Simulation summary

H_i in the interface region of Al2O3 on In-terminated InAs(001), 7.1 Å into the InAs from interface 1, the upper cation-terminated (001) face of InAs against Al2O3, bonded to 1 As at charge +1, bonded to 1 In at charge -1, Fermi level at the VBM of InAs, against H2 molecules
functional: r2SCAN meta-GGA
remark: one site in one model; not checked against measurements
formation energy for a defect charge of +1: 0.65 eV
formation energy for a defect charge of 0: 1.74 eV

bixbyite yttria, pair made of Si at the Y position and an Y vacancy defect (Si_Y–Vac_Y), charge -2, on the Y site with 6 O at 2.25 to 2.33 Å, atom: Si with 4 O at 1.64 to 1.69 Å, part of the defect
functional: HSE06 ΔSCF on r2SCAN geometries
remark: such values missed their lab check; the frozen core may make Si's shifts 10 to 20% too large
Si 2p binding energy minus that of silicon substituting for yttrium in charge state +1: -0.84 eV

α-cristobalite SiO2(101) with 4.9 single silanols per nm², band of the O-H stretch of hydrogen-bonded OH bonded to Si (the lower in wavenumber of 2 such; one mode per cell) at the reacting site after the step Ge-O-H* + Hf(NMe2)4 → Ge-O-Hf(NMe2)3* + HNMe2 (earlier: GeCl4 binds at O-H and loses Cl as HCl, then H2O replaces the grafted group's Cl with OH, releasing HCl (three times)), 1.6 nm² cell
functional: rev-vdW-DF2
remark: such values missed their lab check in r2SCAN+rVV10; the product may have lower forms
ω_harm: 3015 cm-1

zinc-blende GaP [F-43m], Rh on Ga's site, net spin 3 μB at charge -1 and 2 μB at charge -2
functional: r2SCAN meta-GGA
remark: from an extrapolated curve; such barriers missed their lab check, and real ones can be far lower
ΔE_b for electron capture, q = -1 (classical, from potential energy curves along the configuration coordinate): 0.04 eV

reaction of HF with Sc(OH)2(H2O)–NHSc(OH)2(H2O) (model compound for ScN) that cleaves the Sc–N linkage in aqueous solution, 1 M etchant, 3 more waters treated explicitly, bond from the metal to the incoming group forms first
functional: ωB97M-V/SMD//B3LYP-D4
remark: this method missed its lab check; the change with temperature is unreliable; the metal has fewer neighbors than in many solids, so may react far more easily than its film; the metal may hold too few waters; ωB97M-V's barriers on metals are below measured ones; forms with a further bridge, which can be much lower, were left out
Δ‡G at 80 °C (greatest increase from the reactants or any preceding local minimum): 61.7 kJ/mol
log10(k_Eyring/s⁻¹) per bond at 80 °C with 1 mol/L etchant: 3.7

copper dialuminide (CuAl2) [I4/mcm], rhenium atoms randomly occupying copper lattice sites, 9% of Cu sites, equivalent to 2.9 per 100 total lattice sites
functional: DFT (PBEsol)
mass density: 4.84 g/cc
volume change relative to the perfect crystal with the same number of lattice sites (uncertainty at least 0.5 percentage points): 1.1 %

zinc-blende silicon carbide, Ag at the Si position (Ag_Si), 3C polytype, charge -1, spin 1, about C3v symmetry, nucleus: Ag with 4 C at 2.12 to 2.15 Å, part of the defect, 2.15 Å from the atom with the most spin
functional: PBEsol on HSE06 geometries
remark: transition-metal guests' couplings missed their lab check; the orbital term is left out, and may be large
anisotropic ¹⁰⁷Ag hyperfine constant b (A_∥ = a + 2b): 9.14 MHz

gas-phase dissociative ionization e⁻ + Hf(NMe2)(OH) → Hf(OH) + NMe2⁺ (rearranged) + 2 e⁻
functional: CCSD(T)//ωB97X-D3(BJ)
remark: not checked against measurements
thermodynamic threshold (T = 0 K): 9.72 eV

indium phosphide (InP), pair made of Si at the In position and a P vacancy defect (Si_In–Vac_P), charge +1, spin 1/2, about Cs symmetry, nucleus: In with 4 P at 2.54 to 2.61 Å, 4.03 Å from the atom with the most spin, mean of 2 alike
functional: r2SCAN on HSE06 geometries
remark: the isotropic part lacks core polarization; in a test radical the isotropic part was over 25% off the all-electron value
isotropic part of the ¹¹⁵In hyperfine interaction: 173 MHz
b(¹¹⁵In) (A∥ = a + 2b): 14.7 MHz

a 2-atom Re cluster on bare cubic TaN(100), distorted, unreacted with the surface
functional: RPBE
remark: the same calculation in r2SCAN+rVV10 missed its lab check; rests on an intact structure that is metastable against reacting with the surface; a soft, vacancy-free slab, unlike the real crystal
total energy difference, heaped or upright configuration minus flat-lying configuration: 2.23 eV

Cu diffusion along the coincidence interface of Ru(0001) with bcc Ta(110), 6:5 surface unit cells, twist angle 19.5°, in-plane strain in Ta of 0.2% and -1.8%
functional: RPBE
remark: the same calculation in r2SCAN missed its lab check; an idealized interface; metastable, as the host can rebuild around the defect; may depend on the cell's width
minimum activation energy over directions, referenced to bulk diffusion: -1.12 eV
activation energy in the easiest direction minus the bulk value, plus the segregation energy: -1.59 eV

reaction Si3H8* → SiH3SiHSiH3* + H* on Si-terminated IrSi(011) (axes b < a < c) precovered with 4.4 PF3 per nm², lateral cell area: 1.57 nm²
functional: optB88-vdW//rev-vdW-DF2
remark: the same calculation in rev-vdW-DF2 missed its lab check on clean surfaces' barriers; it binds differently on the clean surface; the clean surface's value is doubtful
transition-state energy relative to that on the clean surface, both referenced to the gas phase: 1.38 eV

sapphire (aluminum oxide), pair made of Zr at the Al position and the H interstitial (Zr_Al–H_i), charge -2, spin 1, about C3 symmetry, nucleus: Al with 6 O at 1.84 to 1.98 Å, 4.77 Å from the atom with the most spin, mean of 3 alike
functional: HSE06 hybrid DFT
∫(ρ↑ − ρ↓) dV over the atom's Voronoi cell: 0.002 electrons
s-orbital spin population in the atom's PAW sphere: 0.001 electrons
p-orbital spin population in the atom's PAW sphere: 0.001 electrons

bare tetragonal SrTiO3(001), TiO2-ended, ordered monolayer of the alcohol C8H18O (R-OH → RO* + H*, R = octyl, H* on a surface anion)
functional: optB88-vdW on rev-vdW-DF2 geometries
remark: this kind of calculation missed its lab check
surface density that minimises the energy per molecule, of the two values 3.3 and 4.95: 3.30 molecules/nm²

bare GaSb(110), reaction AsH3(g) → AsH2* + H* (dissociative adsorption; AsH2 goes to the Ga atom and H to the Sb atom) at two bonded surface atoms (bare Ga and bare Sb), lateral cell area of 1.58 nm²
functional: transition-state theory on r2SCAN+rVV10
remark: this method missed its lab check on barriers
log10 of the reaction rate per free site in s⁻¹ from the gas at 1 Torr and 400 °C: -0.6
log10 of the reaction rate per free site in s⁻¹ from the gas at 1 Torr and 550 °C: 0.1
log10 of the reaction rate per free site in s⁻¹ from the gas at 1 Torr and 700 °C: 0.6
log k (base 10, s⁻¹) referenced to the adsorbed state, T = 400 °C: 5.1
log k (base 10, s⁻¹) referenced to the adsorbed state, T = 550 °C: 6.5
log k (base 10, s⁻¹) referenced to the adsorbed state, T = 700 °C: 7.5

Hf(NH2)Br3* dissociation to Hf(NH2)Br2* + Br* on the HfN(100) surface exposing both Hf and N
functional: harmonic transition-state theory on r2SCAN+rVV10//rev-vdW-DF2
remark: the same calculation in rev-vdW-DF2 missed its lab check on barriers
log10 of the forward rate coefficient in s⁻¹ at 200 °C: 3.7
log10 of the forward rate coefficient in s⁻¹ at 300 °C: 5.4
log10 of the forward rate coefficient in s⁻¹ at 400 °C: 6.5
log10 of the backward rate constant in site⁻¹ s⁻¹ at 300 °C and unit coverages: 9.6

uncovered (111) face of aluminum, band of the bend of CH bonded to two C (the 5th highest in wavenumber of 6 such; 3 modes per cell) at the reacting site after the step RuCp2 → Ru(C5H5)* + C5H5*, A_cell = 1.1 nm²
functional: rev-vdW-DF2
remark: such values missed their lab check in r2SCAN+rVV10; the product may have lower forms
harmonic freq. (intensity-weighted avg.): 820 cm-1

monoclinic HfO2 [P21/c], N on O's site next to N on O's site, on the O site with 3 Hf neighbours at a mean 2.08 Å and the O site with 3 Hf neighbours at a mean 2.08 Å, net spin 0 μB at charge 0 and 1 μB at charge -1, in a metastable form at charge -1
functional: DD-r2SCAN
remark: it has rearranged away from the named sites; one charge is never the lowest (negative U); such values missed their lab check
relaxation energy in charge state 0, from the equilibrium geometry of charge state -1: 1.35 eV
dimensionless Huang–Rhys coupling constant S for the defect relaxing in charge state 0 from its charge -1 geometry: 47
ħω_eff, charge state q = 0, along the 0/-1 configuration coordinate: 25 meV
relaxation energy in charge state -1, from the equilibrium geometry of charge state 0: 1.15 eV
dimensionless Huang–Rhys coupling constant S for the defect relaxing in charge state -1 from its charge 0 geometry: 39
ħω_eff, charge state q = -1, along the 0/-1 configuration coordinate: 24 meV

copper (Cu) [Fm-3m], substitutional Al-Co pair (both on Cu sites), 108-site supercell, pair separation 2.55 Å, lattice-site separation 2.53 Å, 4 common host neighbors
functional: r2SCAN meta-GGA
change in relaxation volume upon pair formation: -0.1 Å3
maximum host-atom displacement: 0.02 Å
QTAIM atomic charge q(Al): 1.76 e
closest Al-Cu contact: 2.54 Å
off-center displacement of Al: 0.01 Å
QTAIM atomic charge q(Co): 0.01 e

calcium fluoride (CaF2) [Fm-3m], O at the F position (O_F), total magnetic moment 1 μB for q = 0 and 0 μB for q = -1
functional: HSE06 hybrid DFT
remark: such values missed their lab check
ħω_eff, charge state q = 0, along the 0/-1 configuration coordinate: 34 meV
relaxation energy in charge state -1, from the equilibrium geometry of charge state 0: 2.03 eV
dimensionless Huang–Rhys coupling constant S for the defect relaxing in charge state -1 from its charge 0 geometry: 48
ħω_eff, charge state q = -1, along the 0/-1 configuration coordinate: 38 meV
free-to-bound emission linewidth at 0 K (electron capture in charge state 0): 0.69 eV

substitutional Cl on the O site in amorphous In-Zn-O (In:Zn = 1:1), first shell of the O site before the defect is introduced: Zn at 1.95 Å, In at 2.05 and 2.11 Å
functional: HSE06 (relaxed in HSE06)
remark: a learned potential made the glass; not checked against measurements; one site in one model; includes a lasting rearrangement of the glass
Fermi level, counted upwards from the conduction band minimum, at which the ion takes two electrons and parts into a neutral O vacancy and a distant ion (charge +1): 0.77 eV

hafnium disilicide (HfSi2) [Cmcm]
functional: RPBE on rescaled r2SCAN geometries
remark: not checked against measurements
ballistic conductance per cross-sectional area of the bulk crystal for [100] transport at 300 K: 0.379 ×10¹⁵ S/m²

In-Ga-Zn oxide (amorphous, 5:1:6 metal atomic ratio), Zn atom (bonded to 4 O; 2.58 Å from the defect) at an O vacancy (charge +2; the missing O was bonded to 4 Zn; nearest metals Zn at 2.5 Å, Zn at 2.6 Å, Zn at 2.6 Å, Zn at 2.9 Å and Zn at 3.0 Å)
functional: LAK on r2SCAN geometries
remark: such values missed their lab check; a learned potential made the glass
nuclear quadrupole coupling constant C_Q of ⁶⁷Zn: 34.4 MHz

rhodium silicide (RhSi) [Pnma], Cd at the Rh position (Cd_Rh)
functional: optB86b-vdW on r2SCAN geometries
remark: not checked against measurements
Cd impurity formation energy, referenced to bulk Cd and bulk Rh: 2.67 eV